DFT results

As2SSe2 (R-3m)
functional: rev-vdW-DF2
C13: 20.62 GPa
C33: 39.72 GPa
C44: 19.15 GPa
Poisson's ratio (Voigt–Reuss–Hill average): 0.228